{"compound": "IrPdGe", "space_group": "P4/nmm", "method": "GGA-PBE", "average DOS within approximately ±0.4 eV of the Fermi level [states/eV per atom]": 0.675}
{"compound": "FeSi2", "space_group": "P4/mmm", "system": "neutral B interstitial, 24-atom cell", "method": "GGA-PBEsol", "average DOS within approximately ±0.4 eV of the Fermi level [states/eV per atom]": 0.445, "largest local spin magnetic moment μ_spin [Bohr magnetons]": 0.000}